Computed values

| compound | space group | system | method | remark | mean phonon-defect scattering rate (2 THz) [ns⁻¹] | mean phonon-defect scattering rate (3 THz) [ns⁻¹] | mean phonon-defect scattering rate (4 THz) [ns⁻¹] | mean phonon-defect scattering rate (6 THz) [ns⁻¹] | mean phonon-defect scattering rate (8 THz) [ns⁻¹] | mean phonon-defect scattering rate (12 THz) [ns⁻¹] |
|---|---|---|---|---|---|---|---|---|---|---|
| 3C-SiC | F-43m | Pd_{Si} center, charge +2, no free-carrier scattering, 1e20 defects/cm³ | PBEsol (partly with r2SCAN force constants) + T-matrix and Boltzmann transport | the same calculation in r2SCAN missed its lab check on dopants that give free carriers; the defect's scattering is probably a little low; from a small supercell, whose images affect the defect strongly | 1.2 | 16 | 550 | 67 | 88 | 100 |